Calculated properties

compound & system & theory & remark & result \\
\hline
amorphous InGaZnO4 & O atom (neighbours Ga at 1.81 Å (which has 4 O), In at 2.16 Å (6 O), In at 2.26 Å (6 O); 3.22 Å from the defect) at an O vacancy with one H 3.5 Å away (charge 0; as H on metal; the missing O was bonded to 1 In, 1 Ga and 2 Zn; the metals nearest to the vacant site are Zn at 1.6 Å, Ga at 2.1 Å, Zn at 2.2 Å, Zn at 2.2 Å and Zn at 3.6 Å) & LAK on r2SCAN geometries & not checked against measurements; a learned potential made the glass; this form is never the stable one in HSE06 & A$_{iso}$(¹⁷O) -16.2 MHz; oxygen-17 principal hyperfine parameter A of smallest magnitude -6.0 MHz; ¹⁷O hyperfine principal value (intermediate in magnitude) -6.3 MHz; ¹⁷O hyperfine tensor eigenvalue of greatest magnitude -36.4 MHz \\
Sn at the coincidence interface of Cu(111) with W(110) & one solute atom per 1.11 nm², matched at 10:8 surface cells, rotated by 5.3°, W strained by -0.3% and -2.3% & RPBE & not checked against measurements; an idealized interface, with no sites tried inside the W & minimum segregation energy over all sites, relative to a substitutional site in bulk Cu (negative if bound) -0.35 eV \\
the gas-phase protolysis Hf(N(CH3)2)4 + HI → Hf(N(CH3)2)3I + HN(CH3)2 & - & ωB97X-D3(BJ) & - & ΔS of reaction at 1 bar and 298 K 8.9 J/(mol K); change in zero-point energy on reaction 20.8 kJ mol⁻¹ \\
Re substituted at the Ti position in non-crystalline Ti$_{42}$Si$_8$N$_{50}$ & site-averaged & r2SCAN & not checked against measurements; a learned potential made the glass; the electronic state varies in some hops; other atoms move most in some hops; sites were chosen for an easy hop of the host's atom & vacancy-hop activation energy relative to Ti self-diffusion (migration barrier difference minus binding energy) 0.41 eV \\